When bromine substituting for arsenic in indium monoarsenide (InAs) (q = +2, n_def = 1 × 10²⁰ cm⁻³, no scattering by free carriers) is calculated with PBEsol (partly with r2SCAN force constants) + T-matrix and Boltzmann transport (remark: the same calculation in r2SCAN missed its lab check on dopants that give free carriers; the defect's scattering is probably a little low; the host's gap nearly or wholly closes in this functional), the mean phonon-defect scattering rate (0.5 THz) is 0.20 ns⁻¹, the mean phonon-defect scattering rate (1 THz) is 9.7 ns⁻¹, the mean phonon-defect scattering rate (1.5 THz) is 44 ns⁻¹ and the mean phonon-defect scattering rate (2 THz) is 27 ns⁻¹.